First-principles data

B2 CoGa
functional: DFT (r2SCAN)
electronic density of states near the Fermi level (within about 0.2 eV): 0.520 states/eV per atom
average Fermi velocity: 4.292 10⁵ m/s
spin polarization around the Fermi energy: 45.35 %
largest atomic spin magnetic moment: 0.469 μ_B

LiCo3C (Pm-3m), spins ferromagnetic
functional: RPBE
electronic density of states near the Fermi level (within about 0.2 eV): 0.965 states/eV per atom
spin polarization around the Fermi energy: -78.56 %
largest atomic spin magnetic moment: 0.734 μ_B

W2MoV3Si3 (I4mm)
functional: DFT (r2SCAN)
electronic density of states near the Fermi level (within about 0.2 eV): 0.518 states/eV per atom

cubic AgGaSi (F-43m, #216)
functional: DFT (r2SCAN)
electronic density of states near the Fermi level (within about 0.2 eV): 0.247 states/eV per atom
average Fermi velocity: 9.376 10⁵ m/s

rhombohedral Cu3Rh (R-3m, #166)
functional: DFT (PBE)
electronic density of states near the Fermi level (within about 0.2 eV): 0.691 states/eV per atom
average Fermi velocity: 4.173 10⁵ m/s
isotropically averaged Drude plasma energy: 6.521 eV
intraband plasma energy for polarisation parallel to the basal plane: 6.769 eV
unscreened plasma frequency along c: 5.995 eV
direction-averaged resistivity scaling figure of merit (ρ_0λ): 8.019 10⁻¹⁶ Ω m²

TaReMo2P4 (Pmm2), -2% biaxial strain in the (001) plane
functional: DFT (PBEsol)
electronic density of states near the Fermi level (within about 0.2 eV): 0.348 states/eV per atom

η-AuSn4 (Ccce, #68)
functional: DFT (PBE)
electronic density of states near the Fermi level (within about 0.2 eV): 0.479 states/eV per atom

monoclinic ordered W0.5Mo0.5GeSi (C2/m, #12), (010)-plane biaxial strain: +1.5%
functional: DFT (PBE)
electronic density of states near the Fermi level (within about 0.2 eV): 0.176 states/eV per atom

rhombohedral CuGaSn2O6 (R3, #146)
functional: LDA+U
remark: doubtful
electronic density of states near the Fermi level (within about 0.2 eV): 0.095 states/eV per atom

hexagonal ScBN2 (P-6m2, #187), using the AlBN2 cell parameters
functional: DFT-LDA
electronic density of states near the Fermi level (within about 0.2 eV): 0.435 states/eV per atom
average Fermi velocity: 2.739 10⁵ m/s

rhombohedral Mg2Ni3P (R-3m, #166), +1.5% strain applied along the [0001] axis
functional: DFT (PBE)
electronic density of states near the Fermi level (within about 0.2 eV): 0.523 states/eV per atom
strain energy per atom: 1.983 meV atom⁻¹
σ_uniaxial (tensile > 0): 3.377 GPa

monoclinic Co3Pd (C2/m, #12), ε_biax = +1.5% in the (001) plane, all other strains zero
functional: DFT (PBEsol)
electronic density of states near the Fermi level (within about 0.2 eV): 1.021 states/eV per atom
spin polarization around the Fermi energy: -71.90 %
largest atomic spin magnetic moment: 1.757 μ_B